First-principles data

Within PBEsol on HSE06 geometries, antisite As on the Ga sublattice adjacent to Be substituting for Ga in GaAs (gallium(III) arsenide) (charge 0, spin 1/2, about Cs symmetry, nucleus: As with 3 Ga at 2.48 to 2.49 Å and 1 As at 2.52 Å, 4.13 Å from the atom with the most spin, mean of 2 alike) (remark: the isotropic part lacks core polarization; in a test radical the isotropic part was over 25% off the all-electron value) is found to have an isotropic part of the ⁷⁵As hyperfine interaction of 86.2 MHz and a b(⁷⁵As) (anisotropic hf term, A∥ = a + 2b) of 37.9 MHz.